According to GGA-PBE, AgMoO3 (Pm-3m) (on the lattice of AgNbO3) has a magnetic moment of 0.06 μB per atom.
At the GGA-PBE level, Ag7CuNi4Sn4 (Pm) shows a lattice constant a of 5.809 Å, a lattice constant b of 4.447 Å, a lattice constant c of 10.61 Å, a density of 9.380 g/cm³, a mean distance to the nearest neighbour of 2.690 Å and a β of the conventional cell of 99.28 °.